Computed values

Task: estimate the DFT-PBE result for the neutral O interstitial (O_i) in ordered BeSe0.75S0.25 (space group #215) (64-atom supercell, referenced to the pure elements).
Answer: energy of formation -0.29 eV

Q: What does PBE+D3(BJ) give for Bi substituting for Te (site 3 of 4) in MoTe4Br (space group P-1) (1 in 16) (remark: doubtful)?
A: The net spin magnetisation per cell is 0.902 μ_B.

Q: What does DFT-PBE give for Al4AsPS3 (space group #187)?
A: The theoretical bandgap energy is 0.00 eV.

Task: estimate the DFT-PBE result for neutral antisite Zn on the Mg sublattice (Zn_Mg) in ordered Mg0.25Zn0.75Te (space group #215) (32-atom supercell, referenced to the pure elements).
Answer: energy of formation 0.73 eV